Calculated properties

Compound  System  Theory  Remark  Coverage-averaged reaction energy, 0 → this coverage [eV]  Mean differential reaction energy over the coverage step from 2.5 per nm² to this coverage [eV]
SrO-terminated tetragonal SrTiO<sub>3</sub>(001), initially bare, with 5.0 O per nm² each replaced by 2 Br  reaction O(surface) + 2 HBr(g) → 2 Br(surface) + H2O(g), 1.21 nm² cell  r2SCAN+rVV10  not checked against measurements; a rebuilt layer, which a real surface needn't reach  -2.50  -1.73